Compound	Symmetry	Functional	m(Pu) [Bohr magnetons]
RbPuSiS4	P-1, #2	r²SCAN+rVV10	4.76